Computed values

the gas-phase reaction CoI2 + H2 → CoHI + HI was studied in transition-state theory on CCSD(T)//PBE0-D3(BJ) (remark: not checked against measurements; the saddle lies below the separated products; spin-orbit coupling is treated only roughly; the program warned about an electronic state; oxidative addition wasn't searched), where its log10 of the rate per molecule in s⁻¹ under 100 Pa of the co-reactant (200 °C) equals -9.3, its log10 of the rate per molecule in s⁻¹ under 100 Pa of the co-reactant (300 °C) equals -6.6 and its log10 of the rate per molecule in s⁻¹ under 100 Pa of the co-reactant (400 °C) equals -4.7.
Within transition-state theory on CCSD(T)//PBE0-D3(BJ), the gas-phase reaction ZnH2 + HF → ZnHF + H2 (remark: not checked against measurements; the barrier from the reactants' complex may be much higher) is found to have a log10 of the rate per molecule in s⁻¹ under 100 Pa of the co-reactant (200 °C) of 0.7, a log10 of the rate per molecule in s⁻¹ under 100 Pa of the co-reactant (300 °C) of 1.3 and a log10 of the rate per molecule in s⁻¹ under 100 Pa of the co-reactant (400 °C) of 1.8.
Within transition-state theory on ωB97M(2)//PBE0-D3(BJ), the gas-phase reaction GaI3 + HF → GaFI2 + HI (remark: not checked against measurements; the saddle lies below the separated products; the barrier from the reactants' complex may be much higher) is found to have a log10 of the rate per molecule in s⁻¹ under 100 Pa of the co-reactant (200 °C) of -1.1, a log10 of the rate per molecule in s⁻¹ under 100 Pa of the co-reactant (300 °C) of -0.3 and a log10 of the rate per molecule in s⁻¹ under 100 Pa of the co-reactant (400 °C) of 0.2.
the gas-phase reaction SiMe3Cl + H2O → SiMe2Cl(OH) + CH4 was studied in transition-state theory on r2SCAN-D4//PBE0-D3(BJ) (remark: not checked against measurements; the barrier from the reactants' complex may be much higher), where its log10 of the rate per molecule in s⁻¹ under 100 Pa of the co-reactant (200 °C) equals -16.1, its log10 of the rate per molecule in s⁻¹ under 100 Pa of the co-reactant (300 °C) equals -12.9 and its log10 of the rate per molecule in s⁻¹ under 100 Pa of the co-reactant (400 °C) equals -10.6.
the gas-phase reaction Sn(acac)2 + H2O → Sn(OH)(acac) + Hacac (acac: acetylacetonato) was studied in transition-state theory on ωB97M(2)//PBE0-D3(BJ) (remark: not checked against measurements; the barrier from the reactants' complex may be much higher), where its log10 of the rate per molecule in s⁻¹ under 100 Pa of the co-reactant (200 °C) equals -5.0, its log10 of the rate per molecule in s⁻¹ under 100 Pa of the co-reactant (300 °C) equals -3.7 and its log10 of the rate per molecule in s⁻¹ under 100 Pa of the co-reactant (400 °C) equals -2.8.
Within transition-state theory on r2SCAN-D4//PBE0-D3(BJ), the gas-phase reaction La(NEtMe)3 + NH3 → La(NH2)(NEtMe)2 + HNEtMe (remark: not checked against measurements; the saddle lies below the separated products; the reactants first form a complex; the barrier from the reactants' complex may be much higher) is found to have a log10 of the rate per molecule in s⁻¹ under 100 Pa of the co-reactant (200 °C) of 6.7, a log10 of the rate per molecule in s⁻¹ under 100 Pa of the co-reactant (300 °C) of 6.0 and a log10 of the rate per molecule in s⁻¹ under 100 Pa of the co-reactant (400 °C) of 5.5.
Within transition-state theory on ωB97M-V//PBE0-D3(BJ), the gas-phase reaction InMe3 + H2O → InMe2(OH) + CH4 (remark: not checked against measurements; the barrier from the reactants' complex may be much higher) is found to have a log10 of the rate per molecule in s⁻¹ under 100 Pa of the co-reactant (200 °C) of -1.9, a log10 of the rate per molecule in s⁻¹ under 100 Pa of the co-reactant (300 °C) of -1.0 and a log10 of the rate per molecule in s⁻¹ under 100 Pa of the co-reactant (400 °C) of -0.4.
the gas-phase reaction SiH3(NSi2H6) + HF → SiH2F(NSi2H6) + H2 (NSi2H6: disilylamido) was studied in transition-state theory on r2SCAN-D4//PBE0-D3(BJ) (remark: not checked against measurements; the barrier from the reactants' complex may be much higher), where its log10 of the rate per molecule in s⁻¹ under 100 Pa of the co-reactant (200 °C) equals -7.0, its log10 of the rate per molecule in s⁻¹ under 100 Pa of the co-reactant (300 °C) equals -5.3 and its log10 of the rate per molecule in s⁻¹ under 100 Pa of the co-reactant (400 °C) equals -4.1.
Within transition-state theory on r2SCAN-D4//PBE0-D3(BJ), the gas-phase reaction Ru(EtCp)Me(CO)2 + H2 → Ru(EtCp)H(CO)2 + CH4 (remark: not checked against measurements; oxidative addition wasn't searched) is found to have a log10 of the rate per molecule in s⁻¹ under 100 Pa of the co-reactant (200 °C) of -15.3, a log10 of the rate per molecule in s⁻¹ under 100 Pa of the co-reactant (300 °C) of -11.9 and a log10 of the rate per molecule in s⁻¹ under 100 Pa of the co-reactant (400 °C) of -9.4.
the gas-phase reaction Co(MeCp)2 + HF → Co(MeCp)F + MeCpH was studied in transition-state theory on ωB97M-V//PBE0-D3(BJ) (remark: not checked against measurements; unsure, as CCSD(T) disagrees; a ground state's spin is unsure; the products need a change of spin; the barrier from the reactants' complex may be much higher), where its log10 of the rate per molecule in s⁻¹ under 100 Pa of the co-reactant (200 °C) equals -5.7, its log10 of the rate per molecule in s⁻¹ under 100 Pa of the co-reactant (300 °C) equals -4.2 and its log10 of the rate per molecule in s⁻¹ under 100 Pa of the co-reactant (400 °C) equals -3.1.
the gas-phase reaction MgCp2 + H2O → MgCp(OH) + CpH was studied in transition-state theory on ωB97M(2)//PBE0-D3(BJ) (remark: not checked against measurements; the saddle lies below the separated products; the barrier from the reactants' complex may be much higher), where its log10 of the rate per molecule in s⁻¹ under 100 Pa of the co-reactant (200 °C) equals 0.1, its log10 of the rate per molecule in s⁻¹ under 100 Pa of the co-reactant (300 °C) equals 0.7 and its log10 of the rate per molecule in s⁻¹ under 100 Pa of the co-reactant (400 °C) equals 1.1.
Within transition-state theory on PBE0-D3(BJ), the gas-phase reaction La(Me-amd)3 + H2O → La(OH)(Me-amd)2 + HMe-amd (Me-amd: N,N'-dimethylacetamidinato) (remark: not checked against measurements; the saddle lies below the separated products; the reactants first form a complex; the barrier from the reactants' complex may be much higher) is found to have a log10 of the rate per molecule in s⁻¹ under 100 Pa of the co-reactant (300 °C) of 6.1 and a log10 of the rate per molecule in s⁻¹ under 100 Pa of the co-reactant (400 °C) of 5.2.
Within transition-state theory on CCSD(T)//PBE0-D3(BJ), the gas-phase reaction BBr3 + HF → BFBr2 + HBr (remark: not checked against measurements; the barrier from the reactants' complex may be much higher) is found to have a log10 of the rate per molecule in s⁻¹ under 100 Pa of the co-reactant (200 °C) of -4.1, a log10 of the rate per molecule in s⁻¹ under 100 Pa of the co-reactant (300 °C) of -2.8 and a log10 of the rate per molecule in s⁻¹ under 100 Pa of the co-reactant (400 °C) of -1.9.
Within transition-state theory on r2SCAN-D4//PBE0-D3(BJ), the gas-phase reaction Al(iBu)3 + NH3 → Al(iBu)2(NH2) + isobutane (remark: not checked against measurements; the barrier from the reactants' complex may be much higher) is found to have a log10 of the rate per molecule in s⁻¹ under 100 Pa of the co-reactant (200 °C) of 2.3, a log10 of the rate per molecule in s⁻¹ under 100 Pa of the co-reactant (300 °C) of 2.4 and a log10 of the rate per molecule in s⁻¹ under 100 Pa of the co-reactant (400 °C) of 2.4.
Within transition-state theory on PBE0-D3(BJ), the gas-phase reaction Rh(EtCp)(chd) + NH3 → Rh(NH2)(chd) + EtCpH (chd: 1,3-cyclohexadiene) (remark: not checked against measurements; the saddle lies below the separated products; the barrier from the reactants' complex may be much higher) is found to have a log10 of the rate per molecule in s⁻¹ under 100 Pa of the co-reactant (200 °C) of -15.3, a log10 of the rate per molecule in s⁻¹ under 100 Pa of the co-reactant (300 °C) of -12.3 and a log10 of the rate per molecule in s⁻¹ under 100 Pa of the co-reactant (400 °C) of -10.1.
Within transition-state theory on r2SCAN-D4//PBE0-D3(BJ), the gas-phase reaction Bi(OtBu)3 + NH3 → Bi(NH2)(OtBu)2 + tBuOH (remark: not checked against measurements; the barrier from the reactants' complex may be much higher) is found to have a log10 of the rate per molecule in s⁻¹ under 100 Pa of the co-reactant (200 °C) of -4.4, a log10 of the rate per molecule in s⁻¹ under 100 Pa of the co-reactant (300 °C) of -3.4 and a log10 of the rate per molecule in s⁻¹ under 100 Pa of the co-reactant (400 °C) of -2.6.